Q: What does PET-OMAD-S (machine-learned potential) give for SrPdSb [P6₃/mmc] (remark: without LO-TO splitting)?
A: The highest optical phonon frequency at Γ is 204 1/cm.